Compound, System, Functional, Remark, Result
"Zn₂SnO₄ (P₄₁₂₂), with 12.5% of Sn replaced by Mo (1.5 × 10^21 cm^-3)", "regularly spaced neutral dopants, constrained to the pristine r2SCAN cell, no SO coupling", DFT (r2SCAN), not checked against measurements, "conduction band velocity renormalization v/v_undoped at the nominal Fermi level for one electron per dopant (corrected for Brillouin-zone folding) 0.83; Bloch character of the unfolded conduction band at the filling level for one electron per dopant atom 73 %; Mo-projected weight of the conduction band at the E_F expected for one electron per dopant 14 %; projected weight of the undoped conduction band on the atom to be replaced, at the level one electron per dopant would reach 2.7 %"
"Zn-doped 4H-SiC (P6₃mc, 1.56% of Si sites substituted, 7.6×10²⁰ cm⁻³)", "uncharged dopants in a regular array, each on a hexagonal site next to 4 carbon atoms, r2SCAN lattice as before doping, 3m symmetry at the dopant, SOC ignored", DFT (r2SCAN), "not checked against measurements; another form is close in energy, and other methods may prefer it", "valence-band velocity renormalisation factor relative to the pristine band, unfolded, at one hole per dopant 0.89; fraction of spectral weight preserved in the unfolded valence band at the energy that one hole per impurity atom would reach 65 %; Zn-projected weight of the valence band at the energy reached by one hole per dopant 4.1 %; undoped valence-band weight on the to-be-substituted atom at E_F for a hole density equal to the dopant density 0.4 %"
"Zn₂SnO₄ (P₄₁₂₂), with 6.25% of Zn replaced by Sb (1.5 × 10^21 cm^-3)", "neutral impurity under periodic boundary conditions, site surrounded by 4 O, site-symmetry group 2, cell held at the undoped r2SCAN lattice, without spin-orbit coupling", LAK on r²SCAN geometries, not checked against measurements, "doped-to-undoped band velocity ratio at the Fermi surface, corrected for supercell band folding 0.87; spectral weight of the unfolded band at the Fermi surface 80 %; fraction of the band's weight on antimony at the Fermi surface 6.2 %; fraction of the band on the replaced host atom prior to doping, at the Fermi surface 2.0 %"
"O-doped BAs (F-43m, 3.12% of As sites substituted, 1.1×10²¹ cm⁻³)", "neutral dopant superlattice, r2SCAN cell parameters of the undoped host, mm2 (C_2v) symmetry at the dopant, SOC excluded", TASK on r²SCAN geometries, "not checked against measurements; another form is close in energy, and other methods may prefer it", "conduction band velocity renormalization v/v_undoped at the nominal Fermi level for one electron per dopant (corrected for Brillouin-zone folding) 0.89; Bloch character of the unfolded conduction band at the filling level for one electron per dopant atom 73 %; O-projected weight of the conduction band at the E_F expected for one electron per dopant 0.8 %; projected weight of the undoped conduction band on the atom to be replaced, at the level one electron per dopant would reach 1.8 %"
Si₃Ge (P-4m2) with a substitutional B concentration of 1.9×10²⁰/cm³ (0.521% of Si lattice sites), "ordered alloy, periodic charge-neutral dopants, site bordering 4 Si, lattice of the undoped alloy from r2SCAN, site point group -42m, no spin-orbit coupling", TASK on r²SCAN geometries, "not checked against measurements; another form is close in energy, and other methods may prefer it", "doped-to-undoped band velocity ratio at the Fermi surface, corrected for supercell band folding 1; spectral weight of the unfolded band at the Fermi surface 96 %; fraction of the band's weight on boron at the Fermi surface 0.8 %; fraction of the band on the replaced host atom prior to doping, at the Fermi surface 0.3 %"
"wz-CdSe (P6_3mc) with 2.78% Al substitution on the Cd sublattice, 4.9×10²⁰ cm⁻³", "neutral dopant repeated periodically, cell clamped at the dopant-free r2SCAN+rVV10 lattice, SO coupling ignored", LAK on r²SCAN geometries, not checked against measurements, "doped-to-undoped band velocity ratio at the Fermi surface, corrected for supercell band folding 0.99; spectral weight of the unfolded band at the Fermi surface 97 %; fraction of the band's weight on aluminum at the Fermi surface 1.5 %; fraction of the band on the replaced host atom prior to doping, at the Fermi surface 1.3 %"
"Se-doped AlP (F-43m, 6.25% of P sites substituted, 1.5×10²¹ cm⁻³)", "regularly spaced neutral dopants, constrained to the pristine r2SCAN cell, no SO coupling", DFT (r2SCAN), not checked against measurements, "doped-to-undoped band velocity ratio at the Fermi surface, corrected for supercell band folding 1.02; spectral weight of the unfolded band at the Fermi surface 92 %; fraction of the band's weight on selenium at the Fermi surface 3.8 %; fraction of the band on the replaced host atom prior to doping, at the Fermi surface 2.7 %"
"Zn₂SnO₄ (P₄₁₂₂), with 6.25% of Zn replaced by Ti (1.5 × 10^21 cm^-3)", "neutral impurity under periodic boundary conditions, site surrounded by 6 O, site-symmetry group 2, cell held at the undoped r2SCAN lattice, without spin-orbit coupling", DFT (r2SCAN), not checked against measurements, "doped-to-undoped band velocity ratio at the Fermi surface, corrected for supercell band folding 0.94; spectral weight of the unfolded band at the Fermi surface 94 %; fraction of the band's weight on titanium at the Fermi surface 5.0 %; fraction of the band on the replaced host atom prior to doping, at the Fermi surface 1.1 %"